First-principles data

Compound	Space group	System	Functional	Remark	log₁₀ c_eq (dissolved Cl atoms per host atom, T = 100 °C)	log₁₀ c_eq (dissolved Cl atoms per host atom, T = 400 °C)	log₁₀ c_eq (dissolved Cl atoms per host atom, T = 800 °C)
Ta (tantalum)	Im-3m, #229	Cl in an interstitial position, under 1 bar each of HCl and H2, if no compound forms	PBEsol on rescaled r2SCAN geometries	not checked against measurements	-39.4	-24.0	-16.8
Rh (rhodium)	Fm-3m, #225	Cl bound to a monovacancy, vacancies in equilibrium, under 1 bar of Cl2, if no compound forms	RPBE on rescaled r2SCAN geometries	not checked against measurements	-44.4	-25.9	-17.3
Pd (palladium)	Fm-3m, #225	Cl bound to a monovacancy, vacancies in equilibrium, under 1 bar each of HCl and H2, if no compound forms	r2SCAN+rVV10 on rescaled r2SCAN geometries	not checked against measurements; run without spin, though r2SCAN would give the crystal moments	-31.2	-18.7	-12.8
Mo (molybdenum)	Im-3m, #229	Cl bound to a monovacancy, vacancies in equilibrium, under 1 bar of Cl2, if no compound forms	RPBE on rescaled r2SCAN geometries	not checked against measurements	-48.8	-28.6	-19.2